Computed values

| compound | symmetry | case | theory | remark | result |
|---|---|---|---|---|---|
| gas-phase SiF2⁺ production via e⁻ + SiF2(OSiH3) → SiF2⁺ + SiH3O + 2e⁻ | - | - | PBE0-D3(BJ)//ωB97X-D3(BJ) | not checked against measurements | E_th (thermochemical, 0 K) 14.25 eV |
| aqueous oxidation of the Si-Si bond of SiH2(OH)-Si(SiH3)(GeH3)2 (a cluster model of SiGe) by HO2⁻ | - | 3 more waters included explicitly, 1 mol dm⁻³ etchant, oxidation proceeds stepwise | B3LYP-D4/C-PCM | this method missed its lab check | increase in Gibbs energy at 25 °C across the pair of points setting the barrier in ωB97M-V 35.3 kJ mol⁻¹ |
| single gas-phase pair of neutral Y and Cs atoms | - | most stable electronic state found, E = 0 for the dissociated atoms | scalar-relativistic CCSD(T) | not checked against measurements | pair interaction energy at an interatomic distance of 1.4 Å 69.62 eV; pair interaction energy at an interatomic distance of 1.5 Å 49.48 eV; pair interaction energy at an interatomic distance of 1.6 Å 35.52 eV; pair interaction energy at an interatomic distance of 1.8 Å 18.55 eV; pair interaction energy at an interatomic distance of 2 Å 9.590 eV; pair interaction energy at an interatomic distance of 2.2 Å 4.890 eV |
| ScF3(100) surface at its five-coordinated site | - | reaction Sc* + 3 F* + 2 CH4(g) → Sc vacancy + ScF(CH3)2(g) + 2 HF(g) at a top Sc atom (originally bonded to 5 F), surface area of 1.62 nm² per cell | ωB97M-V//r2SCAN+rVV10 | r2SCAN+rVV10 missed its lab check on which materials etch; the vacancy's form may be peculiar to r2SCAN+rVV10 | overall reaction energy per removed atom 10.67 eV |
| reactant complex (RC) of the protolysis InCl3(g) + HCOOH(g) → In(HCOO)Cl2(g) + HCl(g) | - | S = 0 | r2SCAN-D4//ωB97X-D3(BJ) | not checked against measurements | relative enthalpy at 298 K (vs. separated reactants) -101.2 kJ mol⁻¹ |
| underdense amorphous InGaZnO4 of density 4.75 g/cm³ | - | In atom (neighbours O at 2.06, 2.09, 2.09, 2.14 and 2.29 Å; nearest metal Ga at 2.94 Å; 2.35 Å from the defect) at an O vacancy (charge +2; the missing O was bonded to 3 In; nearest metals In at 2.3 Å, In at 2.5 Å, In at 2.7 Å, Ga at 3.2 Å and Ga at 3.6 Å) | r2SCAN ΔSCF | not checked against measurements; a learned potential made the glass; without the cell's charged background, about 0.2 eV higher per unit of positive charge | core-electron binding energy shift ΔCEBE of In 3d from the In mean in the defect-free film 0.53 eV |
| clean Cu(111) surface | - | Br atom (bonded to Al) of intact adsorbed AlBr3, θ = 1.14 nm⁻² | PBEsol ΔSCF on r2SCAN+rVV10 geometries | its lab check passed, but had no case like this | binding energy of the Br 3d5/2 photoemission line (zero at the Fermi level, calibrated using one measured line) 68.98 eV |
| reaction Ti(N(CH3)2)(NH3)(Cp)* → Ti(HN(CH3)2)(NH2)(Cp)* on N/Ti-terminated TiN(100) | - | - | r2SCAN+rVV10//rev-vdW-DF2 | the same calculation in rev-vdW-DF2 missed its lab check; further bonds break past the saddle | activation energy from the adsorbed reactant 1.02 eV |
| zinc-blende SiC (3C, F-43m) containing 7.6×10²⁰ In atoms/cm³ in place of 1.56% of the C atoms | - | periodic impurity array (q = 0), undoped r2SCAN latt. params., site sym. -43m | r2SCAN | not checked against measurements | mean radius R_1 of the first coordination shell of In 2.282 Å; off-site displacement of the indium atom 0.00 Å; total magnetic moment per dopant 1.06 μB; average first-shell distance around the replaced atom in the undoped lattice 1.887 Å |
| gas-phase reaction Y(iBu)3 → YH(iBu)2 + Me2C=CH2 | - | - | r2SCAN-D4//PBE0-D3(BJ) | not checked against measurements | enthalpy of reaction at 298 K 101.8 kJ mol⁻¹ |
| monoclinic HfO2 (-111), hydroxylated to 2.3 terminal and 2.3 bridging OH per nm², with 1.5 HCl adsorbed per nm² | - | surface area of 1.31 nm² per cell | r2SCAN+rVV10 | - | change in the vacuum level from the unmodified surface, with potentials aligned deep in the slab 0.34 eV |
| amorphous In-Zn oxide (In:Zn = 2:1) | - | In atom (bonded to 6 O; 3.51 Å from the defect) at interstitial H (charge +1; as a hydroxyl; nearest metals Zn at 2.7 Å, In at 2.7 Å, In at 2.9 Å, Zn at 3.0 Å and In at 3.2 Å) | r2SCAN | such values missed their lab check, which had only other elements; a learned potential made the glass | ¹¹⁵In NQCC (C_Q) 247 MHz; quadrupolar asymmetry parameter η_Q 0.22 |
| amorphous Al2O3 with 7.2 OH per nm² | - | reaction O-[C3H9Si]* + MoF6 → O-MoF5* + [C3H9Si]F at a full inhibitor layer of (dimethylamino)trimethylsilane (bound by SiMe3(NMe2) + H* → SiC3H9* + C2H7N; 2.7 per nm²), less one molecule per cell,, 1.11 nm² cell | r2SCAN+rVV10 | an unconfirmed saddle; one patch of a glass that a learned potential made; the slab has a lower form | net Bader charge of the reacting O atom at the TS -1.35 e; net Bader charge of the reacting Si atom at the TS 3.00 e; net Bader charge of the reacting Mo atom at the TS 3.15 e; net Bader charge of the reacting F atom at the TS -0.71 e |
| zinc-blende CdS | F-43m | Si on S's site, in the growth that favours it most, with chemical potentials relative to the elements of 0 eV for Si and -1.61 eV for S | r2SCAN with HSE06 band edges | an unsure finite-size correction; not checked against measurements | E_form at the VBM (q = +4) -0.99 eV |
| HfCl4 adsorbed on α-cristobalite SiO2(101) with 4.9 Si-H per nm² | - | coverage 0.61 per nm², intact | HSE06-D3//r2SCAN+rVV10 | not checked against measurements | energy of adsorption, negative when adsorption is favorable -0.55 eV |
| gas-phase dissociation GeMe(OH)3⁺ → Ge(OH)3 + CH3⁺ | - | - | ωB97M-V//ωB97X-D3(BJ) | not checked against measurements | energy of dissociation at 0 K 3.03 eV |
| rutile TiO2 with 4 Al for Ti and 4 Ta for Ti in 8 formula units | - | lowest arrangement found, stress-free, space group P-421m, the ideal rutile cell's axes a ≤ b | PBEsol | not checked against measurements | lattice parameter a 4.575 Å; unit cell parameter b 4.575 Å; c 2.961 Å; formula-unit volume 30.98 Å^3 |
| the aqueous oxidation of the Si-Si bond of SiHF-Si on an edge of a ten-atom cage cut from silicon and capped with H, as on a (100) face (a cluster model of silicon) by peracetic acid | - | 3 further explicit waters, etchant at 1 mol/L, multistep oxidation | ωB97M-V/SMD//B3LYP-D4 | this method missed its lab check; a structure keeps a stray imaginary mode | Gibbs energy of activation at 25 °C taken as the largest increase from the reactants or any preceding minimum 66.3 kJ mol⁻¹; lg(k/s⁻¹) per bond from Eyring theory at 25 °C and c(etchant) = 1 mol/L 1.2; log k_2 (Eyring, per bond, k_2 in M⁻¹ s⁻¹, 25 °C, infinite dilution) 1.2 |
| single gas-phase pair of neutral Tc and Pb atoms | - | lowest electronic state found, classical scattering, repulsive part of the potential, vs. center-of-mass energy | scalar-relativistic LDA | not checked against measurements | momentum-transfer cross section at 100 eV 5.62 Å²; momentum-transfer cross section at 300 eV 3.64 Å²; momentum-transfer cross section at 1000 eV 2.10 Å²; momentum-transfer cross section at 3000 eV 1.18 Å² |
| the reaction cyclo[CH2CH2CH2CH2CH]* → cyclo[CH2CH2CH2CHCH]* + H* on Al/Sc-terminated Al3Sc(111) | - | - | RPBE//rev-vdW-DF2 | - | activation energy from the adsorbed reactant 0.69 eV |
| polar orthorhombic (Pca21) HfO2 with Mn on 6.25% of the cation sites and compensating vacancies on 3.12% of the O sites | - | mechanically free, single SQS configuration Hf30Mn2O62, uniform polarization flip, spacer layers turn polar and polar layers turn into spacers | HSE06 on r2SCAN+rVV10 geometries | - | calculated band gap E_g (at the transition state) 4.0 eV |
| 2H-aluminium nitride | - | Be substituting for Al (Be_Al), defect charge -1, conc. 1E20 cm-3, w/o free-carrier scattering, directional avg. | r2SCAN + T-matrix and Boltzmann transport | this method missed its lab check on dopants that give free carriers; the defect's scattering is probably a little low | κ_ph at 300 K for a 20 nm phonon-boundary scattering length 31.9 W m⁻¹ K⁻¹; κ_ph at 300 K for a 100 nm phonon-boundary scattering length 78.6 W m⁻¹ K⁻¹; κ_ph at 300 K for a 1000 nm phonon-boundary scattering length 164 W m⁻¹ K⁻¹ |
| fluorinated wz-ZnO(10-10), 11.9 F nm⁻² | - | ligand transfer F* + AlCl(CH3)2 → Cl* + AlF(CH3)2, which hands Cl to a top Zn atom (originally bonded to 4 F and 1 O; already with 1 Cl in place of as many F), surface area of 1.34 nm² per cell | HSE06-D3(BJ)//r2SCAN+rVV10 | not checked against measurements; the surface is metastable, as it has a lower form | initial-state adsorption energy E_ads (negative values indicate binding) -1.94 eV; overall reaction energy, separated reactants to separated products -0.70 eV; reaction energy from the separated reactants to the adsorbed products, before desorption -2.31 eV; reaction energy of the product desorption step 1.61 eV |
| w-GaN:B with B at 4.17% of cation sites | - | (0001) layer biaxially strained by +2%, one Ga46B2N48 quasirandom cell, no configurational averaging | r2SCAN+rVV10 | - | Q_Bader(Ga), mean 1.66 e; Q_Bader(B), mean 2.18 e; Q_Bader(N), mean -1.68 e |
| single gas-phase pair of neutral Si and Tl atoms | - | most stable electronic state found, E = 0 for the dissociated atoms | scalar-relativistic Hartree-Fock | not checked against measurements; lacks spin-orbit coupling, which matters here | pair interaction energy at an interatomic distance of 1 Å 139.2 eV; pair interaction energy at an interatomic distance of 1.1 Å 89.49 eV; pair interaction energy at an interatomic distance of 1.2 Å 58.80 eV; pair interaction energy at an interatomic distance of 1.3 Å 39.30 eV; pair interaction energy at an interatomic distance of 1.4 Å 26.55 eV; pair interaction energy at an interatomic distance of 1.5 Å 18.01 eV |
| Pbca ZrO2 doped with 6.25% Ge on the cation sublattice plus 1.56% uncompensated vacancies on the O sublattice | - | fully relaxed, single Zr30Ge2O63 SQS | PBEsol | not checked against measurements | pseudocubic lattice parameter, shortest axis 5.020 Å; median of the three pseudocubic lattice parameters 5.075 Å; longest pseudocubic axis 5.237 Å |
| wurtzite AlN with Zn on 8.33% of the cation sites and Hf on 8.33% of the cation sites | - | (0001) film at -1% biaxial strain, one quasi-random Al40Zn4Hf4N48 cell, single domain | r2SCAN+rVV10 | - | clamped-ion e33 -0.57 C/m²; ion-relaxation contribution to e33 2.14 C/m²; elastic stiffness coefficient C33, clamped-ion contribution 461 GPa |
| electron-induced loss of a singly charged hydrogen cation from gas-phase CH2CHO leaving neutral CHCHO and 2 free electrons | - | parent molecule: vinoxy radical | ωB97M-V//ωB97X-D3(BJ) | not checked against measurements; a species has a lower, rearranged form | E_th (thermochemical, 0 K) 18.15 eV |
| clean Si(100)-p(2×2) with buckled dimers | - | C atom (bonded to 3 H and Si; one of 3 alike) of intact adsorbed SiMe3(OH), θ = 0.85 nm⁻² | HSE06 ΔSCF on r2SCAN+rVV10 geometries | not checked against measurements; at best metastable, as a reacted form is lower | core-level C 1s binding-energy shift (relative to C bonded to 3 H and Si in gaseous SiMe3(OH)) -0.13 eV |
| gaseous MoCl4(PMe3)2 | - | name: tetrachlorobis(trimethylphosphine)molybdenum | ωB97M-V//ωB97X-D3(BJ) | - | Mo 4d contribution to the hole orbital after ionisation without geometry relaxation 68 %; Cl 3p contribution to the hole orbital after ionisation without geometry relaxation 27 %; r.m.s. radius of the orbital that loses an electron on vertical ionisation 1.7 Å |
| the gas-phase dissociative electron attachment e⁻ + Mn(CO)3 → Mn(CO)2⁻ + CO | - | - | ωB97M-V//ωB97X-D3(BJ) | not checked against measurements; a ground state's spin is unsure; spin-contaminated | E_th (thermochemical, 0 K) 0.19 eV |
| corundum-type gallia | - | C substituting for O (C_O), charge state +4, off-site C (interstitial–vacancy-like), free-carrier scattering neglected, directionally averaged | r2SCAN + T-matrix and Boltzmann transport | this method missed its lab check on dopants that give free carriers; the defect's scattering is probably a little low | defect density required to reduce the lattice thermal conductivity by 10% at 300 K 1.2e+19 cm⁻³; defect density required to reduce the lattice thermal conductivity by 50% at 300 K 1.9e+20 cm⁻³ |